Computed values

Ba/Ta co-doped tetragonal HfO2 (P42/nmc) with 6.25% Ba and 12.5% Ta on the cation sites, stress-free, one quasi-random Hf26Ta4Ba2O64 cell by HSE06 on r2SCAN+rVV10 geometries (remark: not checked against measurements; the tetragonal cell is distorted, and is tetragonal only on average) => HOMO offset relative to the polar orthorhombic Pca2_1 phase, with levels aligned at the anions -0.48 eV, conduction band minimum relative to that of the polar Pca21 phase (aligned at the anions) -0.07 eV